First-principles data

HISS predicts that an O vacancy with 2 N in place of 2 O beside it near the interface of amorphous Al2O3 on bixbyite In2O3(001) (distance from interface 1 into the amorphous Al₂O₃: 0.1 Å) (remark: one site in one model; shallow levels aren't counted; includes a wider rearrangement of the stack) has an energetically favoured defect charge with the Fermi level at the VB edge of bixbyite-type In₂O₃ of 3 e and a q_stable (EF = E_CBM of bixbyite In₂O₃) of 0.00 e.